Simulation summary

GGA-PBE predicts that CsPbI2Br [Pmmm] (started as P21/m) has a ΔE relative to Pmmm of 0.00 meV/atom.